When Si-site Sn (site 3 of 3) in Y2Ir3GaSi4 in C222, orthorhombic (on 1 of 12 sublattice sites) is calculated with HSE, the substitution energy is 0.70 eV.